With r²SCAN, we obtain for BiRa2O4 (I4/mmm) an atomic volume of 19.3 Å^3/atom. Calculations on KCr3O8 (C2/m) with r2SCAN+rVV10 yield a computed minimum direct band gap of 1.58 eV. With r²SCAN, we obtain for CuHf4P4 (P-6m2) a magnetization M of 0.00 μB/atom. Calculations on CsSbF6 (cesium hexafluoroantimonate) (R-3) with r2SCANh yield a magnetization M of 0.00 μB/atom. Calculations on PdNi2Cs2S4 (Fmmm) (share: 15) with HSE06 with 15% exact exchange yield an E_g (HSE06, α = 15%) of 1.78 eV. With r2SCAN+U+rVV10, we obtain for MnNiCl6 (R-3) a ρ_calc of 3.37 g/cm³ and a signed distance to the hull of all other phases (positive above) of 108 meV atom⁻¹. Calculations on RbHgCl3 (Pm-3m) with r2SCAN+rVV10 yield an atomic volume of 28.9 Å^3/atom. Calculations on K3SbO4 (P2/c) with HSE06 yield a magnetization M of 0.00 μB/atom. With PBE, we obtain for LiB (lithium monoboride) (P63/mmc) a bulk modulus B of 71 GPa. In experiments on it, the bulk modulus is 48 GPa. With r²SCAN, we obtain for WPb3O6 (R3m) (non-spin-polarized) a ΔH_f of -1.66 eV per atom. With r2SCAN+U, we obtain for CoSrGe2O6 (C2/m) an atomic volume of 13.0 Å^3/atom. With r²SCAN, we obtain for LiTa2S4 (P-3m1) a ΔH_f of -1.35 eV per atom. Calculations on Co(OH)2 (cobalt hydroxide) (C2/m) with r²SCAN yield a computed energy band gap of 1.53 eV. With r²SCAN, we obtain for LuBa3S4Cl (I4/mcm) a magnetization M of 0.00 μB/atom. Calculations on double perovskite GaAgCs2Br6 (Fm-3m) with HSEsol yield a magnetization M of 0.00 μB/atom. With r²SCAN, we obtain for Be3Cu2Zr (Cmmm) a ρ_calc of 5.87 g/cm³, a signed distance to the hull of all other phases (positive above) of 27 meV atom⁻¹, a cohesion energy of 4.36 eV per atom and a density of states at the Fermi level of 0.46 per eV per atom.